Calculated properties

GaAs, tellurium-arsenic pair (TeAs–AsGa), charge 0, spin 1/2, about C3v symmetry, nucleus: As with 3 As at 2.51 Å, part of the defect and with the most spin by PBEsol on HSE06 geometries => ⁷⁵As NQCC -171 MHz, integrated spin magnetization in the atom's Voronoi volume 0.284 electrons
cubic C in Fd-3m, carbon-arsenic pair (C_i–As_C), charge +2, spin 1/2, about Cs symmetry, nucleus: As with 4 C at 1.78 to 1.82 Å, part of the defect, 2.35 Å from the atom with the most spin by PBEsol on HSE06 geometries => ⁷⁵As NQCC 39.9 MHz, integrated spin magnetization in the atom's Voronoi volume 0.025 electrons